DFT results

At the r2SCAN+rVV10 level, Rb2ZnBr4 (P21/c) shows a compression modulus of 16 GPa.

At the r2SCAN+rVV10 level, triclinic C12H16N2O12 (P-1, No. 2) shows a compression modulus of 22 GPa.